First-principles data

r2SCAN ΔSCF on r2SCAN+rVV10 geometries predicts that a Br atom (bonded to C of the surface; accepting an H bond from O) of reacted HBr (split into CH3Br (with CH3 from the slab, with no bond to the surface) and H (on O)) on SiO2(101) (α-cristobalite, 4.9 OCH3 nm⁻²) (adsorbed at an areal density of 0.61/nm²) (remark: its lab check passed, but had no case like this; other products may be lower) has an EB(Br 3d5/2) (adsorbate-free surface E_vac = 0, calibrated to one experimental line) of 75.41 eV.

HSE06 ΔSCF on r2SCAN+rVV10 geometries gives a Br atom (bonded to Si of the surface) of reacted HBr (split into Br (on Si) and H (on C)) on adsorbate-free 4H-SiC(11-20) surface (adsorbed at an areal density of 0.93/nm²) (remark: its lab check passed, but had no case like this; other products may be lower) an EB(Br 3d5/2) (adsorbate-free surface E_vac = 0, calibrated to one experimental line) of 74.13 eV.